First-principles data

With HSE06 on r2SCAN geometries, we obtain for heavily antimony-doped ZnTe (F-43m, 1.1×10²¹ dopant atoms/cm³ on 6.25% of the tellurium sites) (periodically repeated neutral impurity, at the pure host's r2SCAN+rVV10 lattice constants, SOC not included) (remark: not checked against measurements) a spectral weight kept by the unfolded band (at the Fermi surface) of 67 %, a share of the band on Sb (at the Fermi surface) of 20 % and a share of the band on the replaced atom before doping (at the Fermi surface) of 5.3 %. Calculations on AlAs (F-43m) at a substitutional Si doping level of 6.8×10²⁰ cm⁻³ (As-site dopant fraction x = 3.12%) (regularly spaced neutral dopants, constrained to the pristine r2SCAN cell, no SO coupling) with TASK on r2SCAN geometries (remark: not checked against measurements) yield a spectral weight kept by the unfolded band (at the Fermi surface) of 68 %, a share of the band on Si (at the Fermi surface) of 13 % and a share of the band on the replaced atom before doping (at the Fermi surface) of 2.6 %.